We ran r²SCAN on MnNi9Ge2 [P4/mmm] and found that its DOS at the Fermi level is 0.63 per eV per atom.